Simulation summary

1. NiAs-type MoN (P63/mmc), +4.5% biaxial strain in the (0001) plane, other dimensions held: vdW-DF-cx density of states within about 0.2 eV of the Fermi energy 0.544 states/eV per atom, average electron speed at the Fermi level 6.094 10⁵ m/s